DFT results

When o-hafnium(IV) oxide (#29) is calculated with SCAN (remark: doubtful: it includes the strain energy of another functional's geometry), the formation energy from the elements is -3.9 eV/atom. As measured, HfO2 (phase not stated) has a formation enthalpy of -1136 kJ/mol. When antiperovskite La3AlC is calculated with PET-OMat-S (machine-learned potential), the formation energy from the elements is -0.2 eV/atom. When InKH2O2 (#5) is calculated with GGA-PBEsol, the formation energy from the elements is -1.1 eV/atom. We ran LDA on ordered ReS0.75Se0.5Te0.75 (#156) (remark: doubtful: it includes the strain energy of another functional's geometry) and found that its formation energy from the elements is -0.1 eV/atom. We ran PET-OMat-S (machine-learned potential) on titanium ruthenium nickel silicide (TiRuNi2Si8) (#65) and found that its formation energy from the elements is -0.3 eV/atom. We ran GGA-PBE on lithium niobium osmium selenide (Li2NbOsSe6) (#146) and found that its formation energy from the elements is -0.5 eV/atom. We ran r²SCAN on niobium tungsten molybdenum sulfide (NbW2MoS8) (#187) (remark: doubtful: it includes the strain energy of another functional's geometry) and found that its formation energy from the elements is -1.0 eV/atom. When PbHg3Se2Te2 (#6) is calculated with SCAN (remark: doubtful: it includes the strain energy of another functional's geometry), the formation energy from the elements is -0.2 eV/atom. When W3Ag intermetallic (#10) is calculated with GGA-PBEsol, the formation energy from the elements is 0.5 eV/atom. We ran WC on ordered Sn0.75Ge0.25O2 (#65) (remark: doubtful: it includes the strain energy of another functional's geometry) and found that its formation energy from the elements is -1.7 eV/atom. We ran SevenNet-l3i5 (machine-learned potential) on Au2N3I (#166) (remark: doubtful: it relaxed to a cell whose proportions differ from the given one's by over 8%) and found that its formation energy from the elements is 1.2 eV/atom. When copper metastannate (#155) is calculated with SevenNet-l3i5 (machine-learned potential), the formation energy from the elements is -1.1 eV/atom. When H4GaNF4 (#140) is calculated with PBE+D3(BJ), the formation energy from the elements is -1.6 eV/atom. When Sn6C5Ge (#156) is calculated with rVV10, the formation energy from the elements is 0.8 eV/atom. When sodium yttrium cadmium nitride (NaYCdN2) (#115) is calculated with PET-MAD-S 1.6 (machine-learned potential), the formation energy from the elements is -0.4 eV/atom. We ran PET-OMat-S (machine-learned potential) on indium gallium arsenide (In2GaAs3) (#156) and found that its formation energy from the elements is -0.2 eV/atom. We ran PET-OMat-S (machine-learned potential) on ZrReS2Te2 (#187) (remark: doubtful: it includes the strain energy of another functional's geometry) and found that its formation energy from the elements is -0.4 eV/atom. When ordered Ge0.875Sn0.125 (#156) is calculated with PET-OMat-S (machine-learned potential), the formation energy from the elements is 0.0 eV/atom. We ran r²SCAN on WMoO4 (Cmmm) and found that its formation energy from the elements is -2.0 eV/atom. When sodium calcium vanadium oxide (NaCa2V3O10) (#123) is calculated with GGA-PBE, the formation energy from the elements is -2.5 eV/atom. We ran PET-OMat-S (machine-learned potential) on platinum indium antimonide (Pt2InSb) (#11) and found that its formation energy from the elements is -0.4 eV/atom. We ran LDA on Nb3ReS4Se4 (#156) (remark: doubtful: it includes the strain energy of another functional's geometry) and found that its formation energy from the elements is -0.9 eV/atom. We ran MACE-MPA-0 (machine-learned potential) on ordered Na0.5Li0.5FeP (#99) and found that its formation energy from the elements is -0.6 eV/atom. When iron nickel antimonide (FeNiSb6) (#12) is calculated with GGA-PBE, the formation energy from the elements is -0.1 eV/atom.